## monoclinic ZrO₂, space group P21/c, pinned to the (101) surface mesh of the polar phase at +3% biaxial strain, own lowest-energy film orientation
r²SCAN+rVV10 results
remark: not checked against measurements
energy above the polar Pca2_1 film: -53.5 meV per formula unit

## fluorinated monoclinic HfO2(-111), with 18.3 F per nm², reaction Hf(hfac)2* + 2 F* → Hf vacancy + HfF2(hfac)2(g) at a top Hf atom (originally bonded to 6 F; already out on the surface, 6.3 Å from its lattice site), in a rebuilt form of the surface, 1.31 nm² cell
r²SCAN+rVV10 results
remark: not checked against measurements; crowded by its periodic images; the surface has many rebuilt forms, and lower ones may exist; the surface is metastable, as it has a lower form
desorption energy (E_des) of the etch product: 3.57 eV

## parallel-stacked bilayer CaBr₂ of CdI₂ type with AbC–BcA layer sequence, registry given bottom first, anions in caps
rev-vdW-DF2 with spin-orbit coupling results
remark: not checked against measurements
theoretical electronic band gap: 4.54 eV

## planar-constrained hexagonal h-AlN with 16.7% of the cations replaced by Ca and 16.7% by Hf, lattice-matched in plane to wurtzite (0001), biaxially strained by +1%, one SQS supercell (Al₃₂Ca₈Hf₈N₄₈)
r²SCAN+rVV10 results
remark: not checked against measurements
energy referenced to the wurtzite film: 252.7 meV per formula unit

## freestanding Hf₀.₅Zr₀.₅O₂ membrane with (100) faces and 6 cation layers, derived from the polar oIII polymorph (Pca2_1), polarization along c, Hf and Zr in alternating planes, 1×2 cell, clean surfaces, 2 Nd substituting for Hf and 1 O vacancy per 51 Å² cell, dopants in the central layers
r²SCAN+rVV10 results
remark: not checked against measurements; the doped film is only metastable; its sign can depend on which middle layer the dopants took
Δ(ΔE_vac) on doping (higher minus lower vacuum-level face of the undoped film): -0.53 eV

## SiO₂(101) (α-cristobalite, 4.9 single silanols/nm²), band of the O-H stretch of weakly hydrogen-bonded OH bonded to Si (the higher in wavenumber of 2 such; one mode per cell) at the reacting site before the step O-HfBr3* + H → O-HfBr2* + HBr (earlier: HfBr4 binds at O-H and loses Br as HBr), supercell cross-section 1.6 nm²
GGA-PBEsol results
remark: not checked against measurements; rough, from few k-points
IR intensity per cell summed over both in-plane directions: 300 km/mol

## *SiH₂CH₃ → *SiHCH₃ + *H on the Si/Ti-terminated Ti₅Si₃(0001) facet
harmonic transition-state theory on r²SCAN+rVV10//rev-vdW-DF2 results
remark: the same calculation in rev-vdW-DF2 missed its lab check on barriers; run without spin, with rev-vdW-DF2's change with spin added; the program warned about an electronic state
log10 of the forward rate constant in s⁻¹ at 200 °C: 4.9
log10 of the forward rate constant in s⁻¹ at 300 °C: 6.3
log10 of the forward rate constant in s⁻¹ at 400 °C: 7.2
log10(k_rev/s⁻¹) at 300 °C, per site at unit coverages: 1.4

## gas-phase reaction Ru(dmbd)(CO)2 + Si(CH3)(OSiH3)3 → Ru(Si(OSiH3)3)(dmbd)(CH3)(CO)2, second reactant: a molecular model of a methyl; surface modeled: a low-k organosilicate; dmbd: 2,3-dimethylbutadiene
transition-state theory with Eckart tunneling on ωB97M-V//ωB97X-D3(BJ) results
remark: not checked against measurements; the pair has a much lower bound form, so the molecule may stay on the site instead; part of the path wasn't followed, so the barrier may be higher
log10 P_rxn (per collision, T = 100 °C, high-pressure limit): -12.8
log10 P_rxn (per collision, T = 200 °C, high-pressure limit): -11.8
log10 P_rxn (per collision, T = 300 °C, high-pressure limit): -11.2
log10 P_rxn (per collision, T = 400 °C, high-pressure limit): -10.7

## ordered Mg₀.₁₂₅Zn₀.₈₇₅Se [F4̄3m, #216], Sr substitutional on Zn, atomically ordered alloy, substitution at the 4b Wyckoff site, 4 neighbouring Se atoms, average site–Se distance 2.47 Å
DD-RSH-CAM results
remark: a charge may not be stable; a further charge may be stable
highest stable charge state: 2 e
lowest thermodynamically stable charge state: 0.00 e

## formation of solid Mo₅Si₃ via 5 Mo(CO)₆(g) + 3 SiHCl₃(g) + 3 H₂(g) → Mo₅Si₃(s) + 30 CO(g) + 9 HCl(g)
ωB97M-V with measured sublimation enthalpies and rev-vdW-DF2's formation energy of the solid results
remark: this method missed its lab check
298 K reaction enthalpy: 14.59 eV

## La₂Si₂O₇ (amorphous), reaction Si-O + H2 → Si-H + H-O of one molecule with one Si-O bond, one site chosen for a low-lying TS, bond length 1.63 Å, attacked Si neighbors: 4 O, leaving O neighbors: 1 Si + 2 La, angles to the bond: 99°, 124°
transition-state theory on r²SCAN+rVV10 results
remark: not checked against measurements; a learned potential made the glass; other bonds change too; the search is unsure in glasses with a metal; the highest of 2 saddles; rough, as the saddle's unstable mode wasn't resolved; includes a lasting rearrangement of the glass; a higher saddle may lie on the way; no tunnelling or back reaction
log10 of the reaction rate per bond in s⁻¹ at 400 °C, in equilibrium with the gas at 1 bar: -6.1
log10 of the reaction rate per bond in s⁻¹ at 900 °C, in equilibrium with the gas at 1 bar: -0.7

## Bi at the Σ3 (112)[1-10] symmetric tilt grain boundary in bcc Mo, one solute atom per 0.73 nm²
RPBE results
remark: only its sign in r2SCAN was checked against measurements
change in ideal work of separation per segregant atom, Rice-Wang thermodynamic model, segregant at its most favourable site on either fracture surface (negative if embrittling): -3.90 eV

## product complex of the gas-phase protolysis Ta((CH3)3CN)(N(CH3)2)3 + HCOOH → Ta((CH3)3CN)(N(CH3)2)2(HCOO) + HN(CH3)2, multiplicity: singlet
PW6B95-D3(BJ)//ωB97X-D3(BJ) results
remark: not checked against measurements
H(298 K) − ΣH(free reactants, 298 K): -158.6 kJ mol⁻¹

## extra Ni atom in ordinary-density amorphous SiO₂ built by bond switching, EF halfway between the valence and conduction band edges
r²SCAN results
remark: not checked against measurements; the glass is a bond-switching model
most stable charge state: 1 e

## adsorbate-free Ag(100), recoil ejection of Ag from the surface, primary knock-on atom: outermost Ag with 8 Ag–Ag bonds to the surface, 3.781 eV along the outward normal, 1.33 nm² simulation cell, 0 K, one trajectory
r²SCAN molecular dynamics results
Ag restoring force (t = 204.38 fs): 0.61 eV/Å
Ag restoring force (t = 264.38 fs): 0.26 eV/Å

## the gas-phase addition Nb((CH3)3CN)(N(CH3)2)3 + N2H4 → Nb((CH3)3CNH)(N(CH3)2)3(NH2NH)
ωB97M-V//ωB97X-D3(BJ) results
remark: not checked against measurements
enthalpy of reaction at 298 K: -37.0 kJ mol⁻¹
ΔG of reaction at 100 °C and 1 bar: 36.5 kJ mol⁻¹
ΔG of reaction at 200 °C and 1 bar: 55.3 kJ mol⁻¹
ΔG of reaction at 300 °C and 1 bar: 73.7 kJ mol⁻¹
ΔG of reaction at 400 °C and 1 bar: 91.7 kJ mol⁻¹

## Si0.5Ge0.5(100)-(2×1), with one H on each dimer atom, then modified (added HCl: 3.3 per nm²), recoil ejection of GeHSiCl3 from the surface, kick along the outward normal to the group GeHSiCl3 as a whole, which has 1 Ge-Ge and 1 Ge-Si bonds to the surface and whose Ge lies 3.46 Å below the highest atom, 1.22 nm² cell at 0 K, one trajectory after a recoil of 9.963 eV
r²SCAN molecular dynamics results
atomic-sphere magnetic moment of the GeHSiCl₃ group at t = 18.39 fs: 0.00 Bohr magnetons
atomic-sphere magnetic moment of the GeHSiCl₃ group at t = 35.99 fs: 0.00 Bohr magnetons
atomic-sphere magnetic moment of the GeHSiCl₃ group at t = 55.79 fs: 0.00 Bohr magnetons
atomic-sphere magnetic moment of the GeHSiCl₃ group at t = 90.99 fs: 0.00 Bohr magnetons
atomic-sphere magnetic moment of the GeHSiCl₃ group at t = 126.19 fs: 0.14 Bohr magnetons
atomic-sphere magnetic moment of the GeHSiCl₃ group at t = 137.19 fs: 0.20 Bohr magnetons

## wurtzite AlN [P63mc], Ni on Al's site, charge +1, spin 1, about C3v symmetry, nucleus: N with 4 Al at 1.88 to 1.90 Å, 4.78 Å from the atom with the most spin, mean of 6 alike
DD-PBE0 on HSE06 geometries results
remark: may be spin-contaminated
isotropic ¹⁴N hfcc: 0.68 MHz
¹⁴N anisotropic hyperfine constant b (A∥ = a + 2b): 0.36 MHz
¹⁴N quadrupole coupling constant e²qQ/h: 0.07 MHz
net unpaired spin inside the atomic Voronoi polyhedron: 0.011 electrons

## conversion of surface-bound Rh(N,N′-dimethylacetamidinato)(CO)₂ into Rh(CH₃NC(CH₃)NCH₂)(CO)₂* and an adsorbed H atom on a (111) rhodium surface with a coadsorbed C₂H₅ layer of 5.1 per nm², 1.57 nm² cell, Me-amd: N,N'-dimethylacetamidinate
optB88-vdW//rev-vdW-DF2 results
remark: the same calculation in rev-vdW-DF2 missed its lab check on clean surfaces' barriers; any barrier to entering the layer is left out
Ea,app (from the gas-phase reactant): -0.36 eV

## amorphous InZnO_x (In/Zn = 5/1), In atom (bonded to 5 O; 2.31 Å from the defect) at an O vacancy (charge +2; the missing O was bonded to 3 In and 1 Zn; nearest metals In at 2.2 Å, In at 2.3 Å, Zn at 2.7 Å, In at 2.7 Å and In at 3.4 Å)
HSE06 on r²SCAN geometries results
remark: such values missed their lab check, which had only other elements; a learned potential made the glass
¹¹⁵In nuclear quadrupole coupling constant (C_Q): 129 MHz

## CH3N(CH2)CH3 adsorbed on Al/Cu-terminated η2-CuAl(001) (axes b < c < a)
rev-vdW-DF2 results
d_min(C–Al), adsorbate C to surface Al: 2.06 Å
d_min(N–Al), adsorbate N to surface Al: 2.12 Å
longest carbon-nitrogen bond length in the adsorbate: 1.52 Å

## amorphous InZnO_x (In/Zn = 1/5), O atom (bonded to 4 Zn; to 5 Zn without the defect; 3.51 Å from the defect) at interstitial H (charge +1; as a hydroxyl; nearest metals Zn at 2.4 Å, Zn at 2.6 Å, Zn at 2.6 Å, Zn at 2.8 Å and Zn at 2.9 Å)
r²SCAN results
remark: not checked against measurements; a learned potential made the glass; includes a lasting rearrangement of the glass; without the cell's charged background, about 0.2 eV higher per unit of positive charge; with the core hole its sign may differ
O 1s binding energy shift in the initial-state approximation, relative to the O mean in the pristine film: -0.11 eV
O 1s BE shift (initial state only, same atom, defective minus pristine): -0.31 eV

## gas-phase dissociation ZnCl2(OMe2) → ZnCl(OMe2) + Cl
CCSD(T)//ωB97X-D3(BJ) results
remark: not checked against measurements
BDE(0 K): 4.72 eV

## shorted TiN/PbZr₀.₅Ti₀.₅O₃/TiN ferroelectric capacitor (tetragonal P4mm film, all layers (001)-oriented), 16 cation planes thick, ending in (Zr,Ti)O2 below and PbO above, ordered alloy, rock-salt TiN strained to fit the film, abrupt single-domain model, polarized toward the top interface, planes counted from the interface that the polarization points away from
r²SCAN+rVV10 results
remark: not checked against measurements; the electrode is strained by up to 5.5%
cation ⟨q_Bader⟩ in cation layer 13: 2.45 e
cation ⟨q_Bader⟩ in cation layer 14: 1.39 e
cation ⟨q_Bader⟩ in cation layer 15: 2.46 e
cation ⟨q_Bader⟩ in cation layer 16: 0.79 e

## the reaction AlH(CH3)2* → AlH(CH3)* + CH3* on Al-terminated RuAl(100) precovered with 5.6 Cl per nm², 1.07 nm² cell
harmonic transition-state theory on optB88-vdW//rev-vdW-DF2 results
remark: the same calculation in rev-vdW-DF2 missed its lab check on clean surfaces' barriers; the barrier may be too high, as the path starts above the reactants' lowest state; the search may have missed a lower arrangement of the layer; no saddle was found on the path
log10 of the forward rate constant in s⁻¹ at 200 °C: 6.0
log10 of the forward rate constant in s⁻¹ at 300 °C: 7.5
log10 of the forward rate constant in s⁻¹ at 400 °C: 8.5
log10(k_rev/s⁻¹) at 300 °C, per site at unit coverages: 6.4
base-10 logarithm of the reaction probability per incident gas molecule at 300 °C, if not blocked by the layer: 0.0

## pristine TiN(100), surface Ti atom (bonded to 5 N, and to 2 C of the adsorbate; 0.3 Å above the adsorbate-free surface's top heavy atom) beside intact adsorbed RuCpEt(CO)2, 0.86 nm⁻² coverage
RPBE ΔSCF on r²SCAN+rVV10 geometries results
remark: its lab check passed, but had no case like this; its calibration, in a metal, may not carry over
Ti 2p3/2 BE (vs. EF, one-point calibration to experiment): 454.89 eV

## NbC [Fm-3m], Ti migration by the interstitial mechanism
RPBE on r²SCAN geometries results
remark: not checked against measurements; the ideal crystal is unstable in this method
3D migration barrier: 0.70 eV
solution energy at the highest saddle point, relative to bulk Ti: 8.05 eV

## amorphous GaZnO_x (Ga/Zn = 5/1), Zn atom (bonded to 5 O at 1.92 to 2.27 Å), quenched structure 7, no defects
r²SCAN with semicore states results
remark: such values missed their lab check; a learned potential made the glass; the sign means little, as η is near 1
⁶⁷Zn quadrupole coupling constant (C_Q): 16.7 MHz

## aqueous oxidation of the Si-H bond of SiH₂(SiH₃)-H (a cluster model of silicon) by H₂O₂ with HCl, one-step oxidation by 1 molar preassociated etchant with 3 added explicit waters
LC-ωPBE-D3(BJ)/SMD//B3LYP-D4 results
remark: this method missed its lab check; the change with temperature is unreliable
per-bond log10 TST rate (rate in s⁻¹) for 1 M preassociated etchant at T = 80 °C: -13.0

## antimonselite (diantimony triselenide), Sn substitutional on Sb, at the 4c position, 5 × Se at ⟨d⟩ = 2.84 Å
DD-RSH-CAM results
remark: this method missed its lab check
transition level ε(+1/-1) measured from the VBM: 0.47 eV
transition level ε(+1/-1) measured down from the CBM: 0.90 eV

## bare Cu(111) slab, N atom (bonded to C and W) of intact adsorbed W(NtBu)2(NMe2)2, 0.67 nm⁻² coverage
r²SCAN ΔSCF on r²SCAN+rVV10 geometries results
remark: not checked against measurements; a charge-transfer final state, so the main line may lie higher
core-level N 1s binding-energy shift (relative to N bonded to C and W in gaseous W(NtBu)2(NMe2)2, after adding the adsorbate-free surface's work function): 0.10 eV
final-state (screening) part of the N 1s shift (relative to N bonded to C and W in gaseous W(NtBu)2(NMe2)2, after adding the adsorbate-free surface's work function): -1.99 eV

## wurtzite GaN alloyed with Ca and Ti at 8.33% and 8.33% of the cation sites, respectively, (0001)-oriented film at 0% biaxial strain, single Ga₄₀Ca₄Ti₄N₄₈ special quasirandom structure
GGA-PBEsol results
remark: not checked against measurements
longitudinal wave velocity along the c axis at constant electric displacement: 7.33 km/s